Simulation summary

Calculations on a sheet of InGaSe2 [P63mc] (2 layers) with PBE+D3(BJ) yield a cleavage energy Ecl of 0.30 J/m².
With HSE06@PBE, we obtain for the indium pyrosilicate(110) surface [C2/m] (5.2 Å film) a theoretical lowest direct bandgap of 3.766 eV.
Calculations on zinc telluride with B3LYP yield a theoretical bandgap energy of 2.33 eV. In the lab, it shows a band gap of 2.25 eV (sphalerite, at Γ).
Calculations on InGa5Sc2N8 [P-42m] with HSE06 yield a theoretical largest energy gap near the Fermi level of 3.271 eV and a theoretical energy gap between occupied and unoccupied states of 3.271 eV.
With PBEsol, we obtain for a N dopant on an O site (next to 1 Ge and 2 Si) in ordered Ge0.5Si0.5O2 [Pmn21] (12.5% N) a unit cell dimension a of 2.810 Å, a unit cell dimension b of 8.679 Å, a c lattice constant of 4.317 Å, an average distance from the dopant site to its 3 nearest neighbors of 1.858 Å and a per-atom volume change ΔV/V0 of 1.630 %.
Calculations on a neutral Ga vacancy (site 1 of 3) in ScGa3O6 [Cm] (30-atom cell, from the pure elements) with PBE yield a formation energy E_f of 8.34 eV.
With vdW-DF, we obtain for a Hg dopant on a Ga site in copper thiogallate [R-3m] (1 in 7) a density of states within about 0.4 eV of the Fermi energy of 0.372 states/eV per atom.
Calculations on the (100) surface of TiPtSi2 [Pmn21] (8.0 Å film) with PBEsol yield an electron work function of 4.46 eV.
With LDA, we obtain for the ordered Cd0.75Zn0.25Se(11-20) surface [P3m1] (10.5 Å film) an EA of 4.44 eV.
Calculations on the ordered Zr0.5Ti0.5WC2(010) surface [C2/m] (4.7 Å film) with PBE yield a mean nearest-neighbour distance of 2.109 Å, a separation of the film's two opposite outermost atomic planes of 3.170 Å and a shortest interatomic distance of 2.056 Å.
With optB88-vdW, we obtain for the Pt3Ge2(100) surface [Cmcm] (7.1 Å film) an electron work function of 5.08 eV.
Calculations on a Sb dopant on a Sn site in SnMoSe4 [P-6m2] (1 in 4) with LDA yield a density of states within about 0.4 eV of the Fermi energy of 0.329 states/eV per atom.
Calculations on a Zn dopant on an Al site in CuAu-ordered Al0.5Ga0.5N (1 in 8) with B3LYP yield a theoretical largest energy gap near the Fermi level of 3.482 eV, a theoretical energy gap between occupied and unoccupied states of 0.000 eV, a total magnetic moment per cell of 1 Bohr magnetons and a maximum local spin moment of 0.121 Bohr magnetons.
With HSEsol, we obtain for Cs substituting for Rb in RbLuSe2 [R-3m] (1 in 7) a theoretical largest energy gap near the Fermi level of 2.859 eV and a theoretical energy gap between occupied and unoccupied states of 2.859 eV.
With MACE-MPA-0 (machine-learned potential), we obtain for ordered HfSn0.5Si0.5O4 [I-4m2] a formation energy per atom of -2.91 eV atom⁻¹.
With LDA, we obtain for a thin (110)-oriented layer of disilicon dinitride oxide (about 14 Å thick, with Sb for the outermost N) an ionization energy of 5.16 eV.